{"compound": "monoclinic Ni(NO3)2·2H2O", "space_group": "P21/c, #14", "method": "r2SCAN+U+rVV10", "theoretical E_g (direct) [eV]": 3.72}